individual Ti atom on the (100) surface of Al; r2SCAN+rVV10 (remark: this method missed its lab check on metal adatoms; functionals disagree on its spin); adsorption energy from the free atom (negative if bound) -3.483 eV
a single Hf adatom on monolayer h-BN; PBEsol (remark: the same calculation in r2SCAN+rVV10 missed its lab check on metal adatoms); adsorption energy from the free atom (negative if bound) -1.066 eV
a single Zn adatom on Au(111); PBEsol (remark: the same calculation in r2SCAN+rVV10 missed its lab check on metal adatoms); adsorption energy from the free atom (negative if bound) -1.391 eV